Relaxed structures from a DFT study of CH3CH2C adsorbed on Si-terminated Mo5Si3(110)

They can include metastable forms and reference structures, such as a clean host or a free molecule. Learned potentials proposed many of the starting structures, and made any amorphous part.

A slab (C3H5Mo30Si24), relaxed in rev-vdW-DF2 with the first 21 atoms held:
62
Lattice="10.0396 0 0 -0.743 10.012 0 0 0 25" pbc="T T F"
Si 9.141 0.834 6
Si 7.344 2.503 6
Si 5.547 4.172 6
Si 3.75 5.84 6
Si 1.953 7.509 6
Si 0.156 9.178 6
Mo 6.842 0.161 7.01
Mo 1.4 1.508 7.01
Mo 3.248 3.498 7.01
Mo 7.846 4.845 7.01
Mo -0.346 6.835 7.01
Mo 4.251 8.183 7.01
Si 4.121 0.834 7.129
Si 0.527 4.172 7.129
Si 6.973 7.509 7.129
Mo 8.93 2.409 8.058
Mo 5.758 2.597 8.058
Mo 5.335 5.746 8.058
Mo 2.164 5.935 8.058
Mo 1.741 9.083 8.058
Mo 8.61 9.272 8.058
Si 0.771 0.844 9.382
Si 7.474 0.814 9.399
Mo 3.227 1.665 9.423
Mo 1.402 3.359 9.428
Si 3.864 4.175 9.382
Si 7.221 4.173 9.376
Mo -0.36 4.995 9.431
Mo 7.848 6.696 9.432
Si 0.278 7.508 9.376
Si 3.647 7.504 9.399
Mo 6.082 8.336 9.436
Mo 4.99 0.028 9.493
Mo 8.929 2.425 10.718
Mo 5.737 2.578 10.712
Mo 5.338 5.751 10.722
Mo 2.148 5.935 10.718
Mo 1.759 9.107 10.712
Mo 8.605 9.269 10.722
Mo 1.399 1.519 11.746
Mo 3.237 3.499 11.745
Mo 7.847 4.88 11.732
Mo -0.38 6.832 11.733
Si 0.522 4.177 11.834
Si 6.949 7.531 11.799
Mo 4.189 8.202 11.85
Mo 6.819 0.222 11.851
Si 4.072 0.881 11.914
Si 5.541 4.167 12.739
Si 0.161 9.184 12.739
Si 9.145 0.845 12.769
Si 7.347 2.561 12.751
Si 3.739 5.835 12.769
Si 1.895 7.502 12.75
C 4.479 9.825 13.138
C 4.277 10.008 14.623
H 5.194 1.056 14.894
H 3.226 9.781 14.886
H 5.035 8.051 15.215
H 6.265 9.337 15.218
C 5.211 9.113 15.446
H 5.046 9.267 16.522

A slab (C3H5Mo30Si24), relaxed in rev-vdW-DF2 with the first 21 atoms held:
62
Lattice="10.0396 0 0 -0.743 10.012 0 0 0 25" pbc="T T F"
Si 9.141 0.834 6
Si 7.344 2.503 6
Si 5.547 4.172 6
Si 3.75 5.84 6
Si 1.953 7.509 6
Si 0.156 9.178 6
Mo 6.842 0.161 7.01
Mo 1.4 1.508 7.01
Mo 3.248 3.498 7.01
Mo 7.846 4.845 7.01
Mo -0.346 6.835 7.01
Mo 4.251 8.183 7.01
Si 4.121 0.834 7.129
Si 0.527 4.172 7.129
Si 6.973 7.509 7.129
Mo 8.93 2.409 8.058
Mo 5.758 2.597 8.058
Mo 5.335 5.746 8.058
Mo 2.164 5.935 8.058
Mo 1.741 9.083 8.058
Mo 8.61 9.272 8.058
Mo 5.001 0.013 9.431
Si 0.773 0.832 9.386
Si 7.487 0.825 9.392
Mo 3.242 1.655 9.411
Mo 1.412 3.355 9.41
Si 3.876 4.174 9.383
Si 7.219 4.162 9.387
Mo -0.357 4.987 9.429
Mo 7.845 6.685 9.431
Si 0.269 7.528 9.392
Si 3.617 7.507 9.387
Mo 6.086 8.318 9.431
Mo 5.739 2.566 10.737
Mo 5.347 5.759 10.746
Mo 2.135 5.913 10.738
Mo 8.942 2.436 10.763
Mo 1.769 9.1 10.761
Mo 8.597 9.26 10.764
Mo 6.764 0.116 11.734
Mo 3.215 3.462 11.733
Mo 7.853 4.858 11.744
Mo -0.385 6.752 11.732
Mo 4.264 8.191 11.745
Si 4.093 0.839 11.841
Mo 1.427 1.536 11.756
Si 0.533 4.143 11.832
Si 6.974 7.511 11.842
Si 9.063 0.808 12.772
Si 7.319 2.483 12.765
Si 5.533 4.16 12.76
Si 3.74 5.825 12.761
Si 1.935 7.482 12.766
Si 0.134 9.092 12.76
C 0.601 0.629 13.736
H 1.202 3.211 14.761
C 1.043 1.064 15.112
H 2.135 0.915 15.198
C 0.695 2.515 15.447
H 9.65 2.69 15.364
H 0.582 0.398 15.863
H 1.001 2.763 16.474

A slab (C3H5Mo30Si24), relaxed in rev-vdW-DF2 with the first 21 atoms held:
62
Lattice="10.0396 0 0 -0.743 10.012 0 0 0 25" pbc="T T F"
Si 9.141 0.834 6
Si 7.344 2.503 6
Si 5.547 4.172 6
Si 3.75 5.84 6
Si 1.953 7.509 6
Si 0.156 9.178 6
Mo 6.842 0.161 7.01
Mo 1.4 1.508 7.01
Mo 3.248 3.498 7.01
Mo 7.846 4.845 7.01
Mo -0.346 6.835 7.01
Mo 4.251 8.183 7.01
Si 4.121 0.834 7.129
Si 0.527 4.172 7.129
Si 6.973 7.509 7.129
Mo 8.93 2.409 8.058
Mo 5.758 2.597 8.058
Mo 5.335 5.746 8.058
Mo 2.164 5.935 8.058
Mo 1.741 9.083 8.058
Mo 8.61 9.272 8.058
Mo 5.006 0.019 9.411
Si 0.773 0.825 9.387
Si 7.471 0.837 9.384
Mo 3.237 1.65 9.431
Mo 1.399 3.347 9.431
Si 3.863 4.19 9.392
Si 7.211 4.17 9.387
Mo -0.36 4.981 9.431
Mo 7.851 6.688 9.431
Si 0.298 7.5 9.392
Si 3.624 7.507 9.386
Mo 6.094 8.331 9.411
Mo 8.941 2.421 10.746
Mo 5.728 2.576 10.739
Mo 8.59 9.241 10.739
Mo 5.363 5.762 10.761
Mo 2.152 5.922 10.763
Mo 1.755 9.112 10.761
Mo 6.809 0.125 11.733
Mo 1.408 1.521 11.745
Mo 3.21 3.416 11.733
Mo 7.858 4.854 11.745
Mo -0.426 6.791 11.733
Si 4.129 0.806 11.84
Si 0.528 4.173 11.841
Si 6.943 7.514 11.84
Mo 4.277 8.21 11.756
Si 9.127 0.824 12.76
Si 7.335 2.489 12.76
Si 5.529 4.147 12.767
Si 3.727 5.755 12.765
Si 1.868 7.48 12.764
Si 0.132 9.159 12.767
C 3.452 7.324 13.719
C 3.874 7.787 15.088
H 4.965 7.648 15.195
H 3.696 8.874 15.17
H 2.054 7.211 16.141
H 3.329 5.97 16.163
C 3.141 7.053 16.217
H 3.473 7.413 17.201

A slab (C3H5Mo30Si24), relaxed in rev-vdW-DF2 with the first 21 atoms held:
62
Lattice="10.0396 0 0 -0.743 10.012 0 0 0 25" pbc="T T F"
Si 9.141 0.834 6
Si 7.344 2.503 6
Si 5.547 4.172 6
Si 3.75 5.84 6
Si 1.953 7.509 6
Si 0.156 9.178 6
Mo 6.842 0.161 7.01
Mo 1.4 1.508 7.01
Mo 3.248 3.498 7.01
Mo 7.846 4.845 7.01
Mo -0.346 6.835 7.01
Mo 4.251 8.183 7.01
Si 4.121 0.834 7.129
Si 0.527 4.172 7.129
Si 6.973 7.509 7.129
Mo 8.93 2.409 8.058
Mo 5.758 2.597 8.058
Mo 5.335 5.746 8.058
Mo 2.164 5.935 8.058
Mo 1.741 9.083 8.058
Mo 8.61 9.272 8.058
Mo 4.998 0.022 9.432
Si 0.794 0.829 9.395
Si 7.467 0.835 9.377
Mo 3.231 1.663 9.437
Si 3.878 4.15 9.405
Si 7.216 4.18 9.383
Mo -0.367 5.002 9.425
Mo 7.848 6.696 9.428
Si 0.27 7.511 9.381
Si 3.627 7.511 9.375
Mo 6.086 8.333 9.43
Mo 1.395 3.366 9.496
Mo 8.949 2.436 10.713
Mo 5.75 2.597 10.724
Mo 5.337 5.761 10.716
Mo 2.143 5.914 10.712
Mo 1.745 9.088 10.719
Mo 8.594 9.271 10.715
Mo 6.809 0.158 11.731
Mo 7.846 4.857 11.748
Mo -0.357 6.837 11.745
Mo 4.255 8.219 11.731
Si 4.098 0.856 11.8
Mo 1.343 1.523 11.836
Si 6.968 7.514 11.834
Mo 3.216 3.558 11.872
Si 0.485 4.219 11.926
Si 9.084 0.823 12.744
Si 7.35 2.508 12.739
Si 3.757 5.902 12.739
Si 1.949 7.511 12.732
Si 5.551 4.182 12.773
Si 0.145 9.174 12.769
C 1.623 3.124 13.155
C 1.331 3.173 14.641
H 0.261 2.935 14.797
H 1.105 5.325 14.92
H 1.891 2.342 15.111
H 2.741 4.713 15.282
C 1.667 4.483 15.354
H 1.403 4.414 16.42

A slab (C3H5Mo30Si24), relaxed in rev-vdW-DF2 with the first 21 atoms held:
62
Lattice="10.0396 0 0 -0.743 10.012 0 0 0 25" pbc="T T F"
Si 9.141 0.834 6
Si 7.344 2.503 6
Si 5.547 4.172 6
Si 3.75 5.84 6
Si 1.953 7.509 6
Si 0.156 9.178 6
Mo 6.842 0.161 7.01
Mo 1.4 1.508 7.01
Mo 3.248 3.498 7.01
Mo 7.846 4.845 7.01
Mo -0.346 6.835 7.01
Mo 4.251 8.183 7.01
Si 4.121 0.834 7.129
Si 0.527 4.172 7.129
Si 6.973 7.509 7.129
Mo 8.93 2.409 8.058
Mo 5.758 2.597 8.058
Mo 5.335 5.746 8.058
Mo 2.164 5.935 8.058
Mo 1.741 9.083 8.058
Mo 8.61 9.272 8.058
Mo 5 0.013 9.431
Si 0.773 0.832 9.386
Si 7.487 0.825 9.392
Mo 3.242 1.655 9.412
Mo 1.412 3.355 9.41
Si 3.876 4.174 9.383
Si 7.219 4.162 9.387
Mo -0.357 4.987 9.429
Mo 7.845 6.685 9.431
Si 0.269 7.528 9.392
Si 3.617 7.507 9.387
Mo 6.086 8.318 9.431
Mo 5.738 2.566 10.737
Mo 5.347 5.759 10.746
Mo 2.135 5.913 10.738
Mo 8.942 2.436 10.763
Mo 1.769 9.1 10.761
Mo 8.597 9.26 10.763
Mo 6.764 0.116 11.734
Mo 3.215 3.462 11.734
Mo 7.853 4.858 11.744
Mo -0.385 6.751 11.732
Mo 4.263 8.191 11.745
Si 4.093 0.839 11.841
Mo 1.427 1.535 11.756
Si 0.533 4.143 11.832
Si 6.974 7.51 11.842
Si 9.062 0.807 12.772
Si 7.319 2.483 12.765
Si 5.533 4.16 12.76
Si 3.74 5.825 12.761
Si 1.935 7.482 12.766
Si 0.133 9.091 12.76
C 0.599 0.628 13.737
H 1.218 3.204 14.77
C 1.034 1.058 15.115
H 2.124 0.9 15.209
C 0.696 2.512 15.449
H 9.654 2.697 15.354
H 0.562 0.395 15.863
H 0.993 2.755 16.48
